Computed values

Calculations on a (1 1 0)-oriented Sr₂Ca₂In₂N surface (#141) (3.6 Å thick film) with DFT (PBEsol) yield a workfunction of 2.37 eV. With r²SCAN+rVV10, we obtain for a (0 1 0)-oriented CoPt₂Ni₃ surface (#8) (7.9 Å thick film) a workfunction of 4.74 eV. Calculations on a (10-11) film of Y2C (about 9 Å thick, with Sc for the outermost Y) with HSE06 hybrid DFT yield a workfunction of 2.93 eV. Calculations on a (1 0 0)-oriented Y₂Sc₂CSb₂ surface (#139) (6.7 Å thick film) with DFT (PBEsol) yield a workfunction of 3.39 eV. With SOGGA, we obtain for a (1 0 0)-oriented YRu₂CP surface (#63) (3.7 Å thick film) a workfunction of 4.17 eV. Calculations on a (0 1 0)-oriented TiRu₃Al₂ surface (#65) (12.7 Å thick film) with DFT-LDA yield a workfunction of 4.95 eV. Calculations on a (001) film of FeCo₆Ni₂ (thickness ≈ 10 Å, indices referred to the ordered cell, Pt substituted for the outermost Co) with DFT-LDA yield a workfunction of 5.39 eV. Calculations on a (0 1 0)-oriented ZrInSb₂ surface (#38) (4.0 Å thick film) with HSE06 hybrid DFT yield a workfunction of 4.75 eV. With DFT (PBEsol), we obtain for the (110) surface of TiTaNiAu (P4mm) (4.5 Å film) a workfunction of 4.43 eV. Calculations on a (1 0 0)-oriented NpAsTe surface (#129) (6.1 Å thick film) with DFT (PBEsol) yield a workfunction of 4.07 eV. Calculations on a (101̄1)-oriented Nb₂Mo₃ surface (#166) (11.2 Å thick film) with r²SCAN+rVV10 yield a workfunction of 3.48 eV. With vdW-DF-cx, we obtain for the (001) surface of Ti2TaNb3 (P-1) (13.8 Å film) a workfunction of 4.19 eV.